DFT results

Mg2CdTeSe2 (Cmc2_1) / hybrid DFT (HSE06) / computed band gap: 2.82 eV